Calculated properties

- tetragonal AuInGeSe4 (I-4): WC lowest ω_opt(Γ) (< 0 if imaginary) 30.62 1/cm
- tetragonal HfTiZr4In4 (P4/m): PET-OMat-S (machine-learned potential) lowest ω_opt(Γ) (< 0 if imaginary) 62.97 1/cm
- cubic Y3Tl (Pm-3m), (111) plane strained biaxially by -1.5%: LDA lowest ω_opt(Γ) (< 0 if imaginary) 86.73 1/cm
- antiperovskite Lu3AlC (Pm-3m): PET-MAD-S 1.6 (machine-learned potential) lowest ω_opt(Γ) (< 0 if imaginary) 90.91 1/cm
- TiHfCN (P4/mmm): PBEsol lowest ω_opt(Γ) (< 0 if imaginary) 226.5 1/cm
- monoclinic CaSnI4 (C2/m): r²SCAN+rVV10 lowest ω_opt(Γ) (< 0 if imaginary) 33.47 1/cm
- tetragonal Co3Cu5 (P4/mmm): r2SCAN lowest ω_opt(Γ) (< 0 if imaginary) 68.39 1/cm
- tetragonal RbLiHgTe2 (I-4m2): PET-MAD-S 1.6 (machine-learned potential) lowest ω_opt(Γ) (< 0 if imaginary) 36.29 1/cm
- orthorhombic BaLaCuS3 (Cmcm): MACE-MPA-0 (machine-learned potential) lowest ω_opt(Γ) (< 0 if imaginary) 51.08 1/cm
- orthorhombic NbWMoCo5 (Amm2): PET-OMat-S (machine-learned potential) lowest ω_opt(Γ) (< 0 if imaginary) 79.29 1/cm
- tetragonal URhGa5 (P4/mmm): r2SCAN lowest ω_opt(Γ) (< 0 if imaginary) 99.98 1/cm
- tetragonal Sr2ScTaO6 (P4/mmm): PBEsol lowest ω_opt(Γ) (< 0 if imaginary) -28.36 1/cm, average ε∞ 4.872, isotropically averaged refractive index n(λ → ∞) 2.207
- cubic CaCuBi (F-43m): PET-OMat-S (machine-learned potential) lowest ω_opt(Γ) (< 0 if imaginary) 118.4 1/cm
- CoGeO3 (R32): rigid-ion Morse (force field) lowest ω_opt(Γ) (< 0 if imaginary) 126.6 1/cm
- orthorhombic TiNiCu4Al2 (Pmmm): SevenNet-0 (machine-learned potential) (remark: doubtful: it relaxed to a cell whose proportions differ from the given one's by over 8%) lowest ω_opt(Γ) (< 0 if imaginary) 93.46 1/cm
- monoclinic B6N3As2Sb (Cm): PET-MAD-S 1.6 (machine-learned potential) lowest ω_opt(Γ) (< 0 if imaginary) 79.66 1/cm
- tetragonal MnPd8 (I4/mmm): PET-OMat-S (machine-learned potential) lowest ω_opt(Γ) (< 0 if imaginary) 111.2 1/cm
- tetragonal Hf2CoN2 (I4/mmm): MACE-MPA-0 (machine-learned potential) lowest ω_opt(Γ) (< 0 if imaginary) 97.17 1/cm
- tetragonal TiPt2Al (P4/mmm), (001) plane strained biaxially by -1%: PET-MAD-S 1.6 (machine-learned potential) lowest ω_opt(Γ) (< 0 if imaginary) 74.95 1/cm
- rhombohedral Zn3InAlSe6 (R3): MACE-MPA-0 (machine-learned potential) lowest ω_opt(Γ) (< 0 if imaginary) 52.43 1/cm
- tetragonal LuAuP2 (P4/nmm): MACE-MPA-0 (machine-learned potential) lowest ω_opt(Γ) (< 0 if imaginary) -247.2 1/cm
- CaPb4Te5 (I4/m): PET-OMat-S (machine-learned potential) lowest ω_opt(Γ) (< 0 if imaginary) 30.09 1/cm
- orthorhombic Na3SbTe4 (Cmmm): PET-MAD-S 1.6 (machine-learned potential) (remark: doubtful: it relaxed to a cell whose proportions differ from the given one's by over 8%) lowest ω_opt(Γ) (< 0 if imaginary) 31.99 1/cm
- CrAg2 (Cmcm): SevenNet-0 (machine-learned potential) (remark: not the ground state) lowest ω_opt(Γ) (< 0 if imaginary) 83.26 1/cm
- orthorhombic ordered Si0.5Ge0.25Sn0.25 (Pmm2), (001) plane strained biaxially by +1.5%: r2SCAN lowest ω_opt(Γ) (< 0 if imaginary) 84.37 1/cm
- tetragonal CHN, P = 1.5 GPa: vdW-DF-cx lowest ω_opt(Γ) (< 0 if imaginary) 271.5 1/cm
- monoclinic Ge6SSeTe4 (Cm): PBEsol lowest ω_opt(Γ) (< 0 if imaginary) 35.00 1/cm
- tetragonal Ni4CoAl5 (P4/mmm): HSE06 lowest ω_opt(Γ) (< 0 if imaginary) 100.7 1/cm
- cubic NaRhAs (P213): SevenNet-0 (machine-learned potential) lowest ω_opt(Γ) (< 0 if imaginary) -25.35 1/cm
- tetragonal Ga5P2AsSb2 (I-4m2): PBEsol lowest ω_opt(Γ) (< 0 if imaginary) 41.98 1/cm
- tetragonal Nb8Mn (I4/mmm): MACE-MPA-0 (machine-learned potential) lowest ω_opt(Γ) (< 0 if imaginary) 114.8 1/cm
- trigonal KIrO2 (P-3m1): GAM lowest ω_opt(Γ) (< 0 if imaginary) 68.92 1/cm